Within PBE, Sc₂Ir₅AlB₂ (P4/mbm, No. 127) is found to have an enthalpy of formation of -0.91 eV atom⁻¹. Cs₂Sn₅Xe₃S₁₀ (C2/m, No. 12) was studied in r²SCAN, where its enthalpy of formation equals -0.56 eV atom⁻¹. Within PBE, SrFeH₈ (P2₁/m, No. 11) is found to have an enthalpy of formation of -0.21 eV atom⁻¹. Pb₂SnIF₅ (Cm, No. 8) was studied in optB86b-vdW, where its enthalpy of formation equals -2.14 eV atom⁻¹. Within r²SCAN, LiNb₃Ir₃Ga₃ (Imm2, No. 44) is found to have an enthalpy of formation of -0.59 eV atom⁻¹. Within r²SCAN, Ti₃ZnGa₂Al₄ (Cmmm, No. 65) is found to have an enthalpy of formation of -0.45 eV atom⁻¹. Li₄Ga₃H₁₂(BH₄) (Cm, No. 8) was studied in r²SCAN, where its enthalpy of formation equals -0.19 eV atom⁻¹. MgGa₂Te₂Br₂ (P3m1, No. 156) was studied in r2SCAN+rVV10, where its enthalpy of formation equals -0.95 eV atom⁻¹. Within HSE06, Sr₃I₆Br₂ (C2/m, No. 12) is found to have an enthalpy of formation of -1.65 eV atom⁻¹. Ba₂LuBiO₆ (Fm3̄m, No. 225) was studied in r2SCAN+rVV10, where its enthalpy of formation equals -2.75 eV atom⁻¹. Ba₂PbTeO₆ (C2/m, No. 12) was studied in r²SCAN, where its enthalpy of formation equals -2.11 eV atom⁻¹. Within r²SCAN, CoNiP₄ (P2₁/c, No. 14) is found to have an enthalpy of formation of -0.38 eV atom⁻¹.